Simulation summary

rhombohedral AsAt₃ (space group R-3, no. 148) | PBEsol (remark: doubtful: it includes the strain energy of another functional's geometry) | formation energy per atom: -0.25 eV per atom
rhombohedral PbCd₅Te₆ (space group R3, no. 146) | LDA (remark: doubtful: it includes the strain energy of another functional's geometry) | formation energy per atom: -0.28 eV per atom
tetragonal YCo₂B₂ (space group I4/mmm, no. 139) | GAM (remark: doubtful: it relaxed to a cell whose proportions differ from the given one's by over 8%) | formation energy per atom: -0.18 eV per atom
AuIn (space group P-1) | HSE06 (remark: doubtful: it includes the strain energy of another functional's geometry) | formation energy per atom: -0.20 eV per atom [experiment: AuIn (phase not stated): formation enthalpy -10.8 kcal/mol (298.15 K)]
double perovskite strontium aluminum niobate | r²SCAN+D3(BJ)-ATM | formation energy per atom: -3.34 eV per atom
rhombohedral Ca₃Zn₃BiAs₂H₃ (space group R3, no. 146) | WC (remark: doubtful: it includes the strain energy of another functional's geometry) | formation energy per atom: -0.59 eV per atom
rhombohedral ditin trioxide (Sn₂O₃) (space group R-3, no. 148) | r2SCAN (remark: doubtful: it includes the strain energy of another functional's geometry) | formation energy per atom: -1.65 eV per atom
monoclinic Ba₂LaTaO₆ (space group P2₁/c, no. 14) | r²SCAN+D3(BJ)-ATM (remark: doubtful: it includes the strain energy of another functional's geometry) | formation energy per atom: -3.41 eV per atom